Computed values

## α-cristobalite SiO2(101) surface with 4.9 single silanols/nm², etch step (*O)3Si(OCH3) + HF(g) → (*O)3SiF + CH3OH(g) (HF replacing OCH3), 1.63 nm² supercell
rev-vdW-DF2//r2SCAN+rVV10 results
remark: not checked against measurements
adsorption energy E_ads before reaction (negative = exothermic): -0.69 eV
ΔE_rxn with reactants and products at infinite separation: -0.23 eV
ΔE (separated reactants → adsorbed products): -0.83 eV
desorption energy E_des of the volatile product: 0.60 eV

## Si(100)-(2×1) with one OH and one H on each dimer, all OH on the same side of the dimer row, etch step (*Si)2(*SiH)Si(OH) + HBr(g) → (*Si)(*SiH)SiBr(OH) + *SiH (HBr breaking the Si-Si back bond), surface unit cell of 1.18 nm²
HSE06-D3(BJ)//r2SCAN+rVV10 results
remark: not checked against measurements
E_ads before reaction (negative = bound): -0.51 eV
reaction energy from the separated reactants to the product: -0.58 eV